DFT results

Crystal; System; Functional; Remark; Activation energy for reaction out of the adsorbed state from the Arrhenius equation at 250 °C [eV]; log10 of the surface reaction rate constant relative to the adsorbed state, k in s⁻¹, T = 250 °C; log10 of the back-reaction rate constant in s⁻¹ at 250 °C; Arrhenius activation energy for desorption of the gaseous product at 250 °C [eV]; log10 of the desorption rate constant of the gaseous product in s⁻¹ at 250 °C; log10 of forward reaction events per site per second at 250 °C, disregarding the reverse reaction
amorphous SiO2 surface with an OH density of 4.1 nm⁻²; "reaction O-H* + Ru(EtCp)2 → O-Ru(EtCp)* + EtCpH (Ru(EtCp)2 = bis(ethylcyclopentadienyl)ruthenium) at a full inhibitor layer of 1,3-dimethylimidazol-2-ylidene (bound by IMe + H* → C5H9N2*; 0.7 per nm²), 1.45 nm² cell, gas at 10 Pa"; transition-state theory on ωB97M-V//r²SCAN+rVV10; "not checked against measurements; one patch of a glass that a learned potential made; the slab has a lower form; with estimated vibrations"; 2.44; -12.4; 3.8; 1.60; 2.4; -16.5